Simulation summary

| compound | space group | case | theory | remark | result |
|---|---|---|---|---|---|
| Mg$_2$Zn$_3$Se$_5$ | R3m | - | DFT (PBE) | - | formation energy -0.91 eV per atom |
| defect chalcopyrite CdIn$_2$Te$_4$ | - | +0.8% uniaxial strain along [001] | DFT (PBEsol) | doubtful | static dielectric constant 13.5 |